| Crystal | Space group | System | Theory | Result | expt. |
|---|---|---|---|---|---|
| AuNa7Si4O12 | P1 | - | DFT (r2SCAN) | formation enthalpy -2.37 eV per atom | - |
| Sn6Pt2Ni | P4bm | - | DFT (r2SCAN) | volume per atom 21.3 Å³/atom | - |
| gadolinium aluminate perovskite | - | - | HSE06, on the structure from r2SCAN, of the electrons alone, at long wavelengths | birefringence Δn 0.028; n 1.982 | - |
| aluminum arsenate | I4_1md | (100) face | r2SCAN+rVV10 | semilocal ionization energy 8.02 eV; electron affinity at the semilocal level 6.33 eV | - |
| La3AsN | R-3 | - | DFT (r2SCAN) | formation enthalpy -1.20 eV per atom | - |
| spinel Sn2GeN4 | - | (111) face | r2SCAN+rVV10 | surface energy 2.01 J m-2 | - |
| lanthanum fluoride | P6_3/mmc | - | hybrid DFT (HSE06) | theoretical lowest direct bandgap 8.00 eV; theoretical Eg^SOC 7.89 eV | LaF3 (P-3c1): band gap 9.7 eV |
| Li23Zr12N23 | P31m | - | DFT (r2SCAN) | incompressibility 137 GPa | - |